{"formula": "beta-Ga2O3", "sg": "C2/m", "case": "Al on Ga's site next to C on O's site", "xc": "HSE06", "remark": "Al_Ga–C_O(+4) has rearranged away from the named sites", "binding energy E_b (energy cost of separating the pair) for Al_Ga^{×} + C_O^{••••} -> (Al_Ga-C_O)^{••••} [eV]": -0.18}